{"compound": "*CCHCHCHC(C)CHC → *CCHC(C)CHCHCC + *H over Ru(0001)", "method": "rev-vdW-DF2", "remark": "not checked against measurements", "reaction energy E_rxn, non-interacting separate adsorbates [eV]": 0.24}
{"compound": "amorphous SiO₂ with 4.1 OH/nm²", "system": "band of the O-H stretch of OH bonded to Si (one mode per cell) at the reacting site after the step O-H* + O-SiMe2(NMe2)* → (O)2SiMe2* + HNMe2 (earlier: SiMe2(NMe2)2 binds at O-H and loses NMe2 as HNMe2), cell area 1.5 nm²", "method": "DFT (PBEsol)", "remark": "such values missed their lab check in r2SCAN+rVV10; one small patch, and a learned potential made the glass; the product may have lower forms", "ω_harm [cm-1]": 3706}